Calculated properties

Ni7GaAs2 (nickel gallium arsenide) (space group I4/mmm, No. 139), substitutional phosphorus impurity at the arsenic site (P_As), 1/10 substitution / rev-vdW-DF2 / density of states within about 0.4 eV of the Fermi level 0.578 states/eV per atom
NaLiRa2Ag2As4 (space group C222) / HSE06 / density of states within about 0.4 eV of the Fermi level 0.080 states/eV per atom / energy of mixing from LiRaAgAs2 and NaRaAgAs2 in the I-4m2 structure 0.247 meV/atom
Y2Cu2P3 (space group P-1), neutral P vacancy (4-fold site), 28-atom cell / HSE06 / density of states within about 0.4 eV of the Fermi level 0.129 states/eV per atom
YCu6Ge2 (yttrium copper germanide) (space group P4/mmm, No. 123), neutral copper on the germanium site (Cu_Ge), calculated in a cell of 36 atoms / r²SCAN / density of states within about 0.4 eV of the Fermi level 0.327 states/eV per atom
Rh-Pt compound Rh3Pt (space group P63/mmc, No. 194) / HSE12s / density of states within about 0.4 eV of the Fermi level 1.491 states/eV per atom
Ta6NbN7 (tantalum niobium nitride) (space group Pm, No. 6), substitutional titanium impurity at the tantalum site (Ti_Ta) (site 2 of 3), 1/12 substitution / r2SCAN+rVV10+SOC / density of states within about 0.4 eV of the Fermi level 0.249 states/eV per atom
Ti-Ta-Ru compound Ti3TaRu4 (space group P4/mmm, No. 123) / r2SCAN+D3(BJ)+SOC / density of states within about 0.4 eV of the Fermi level 0.568 states/eV per atom
A15 Nb3Pt, substitutional hafnium impurity at the niobium site (Hf_Nb), 1/24 substitution / r²SCAN / density of states within about 0.4 eV of the Fermi level 1.008 states/eV per atom